Compound, Space group, Case, Functional, Result
rutile chromium dioxide(1 0 0), "P42/mnm, tetragonal", film thickness 6.6 Å, vdW-DF-cx, magnetization M 0.67 μB per atom
LaIrRhSb2, P4/nmm, -, HLE17, density of states N(E) averaged over approximately EF ± 0.2 eV 1.011 states/eV per atom